DFT results

In₅PBi₂Sb₂ (space group R3m), in the Ga₅PBi₂Sb₂ lattice | DFT (LDA) | average DOS within approximately ±0.2 eV of the Fermi level 0.062 states/eV per atom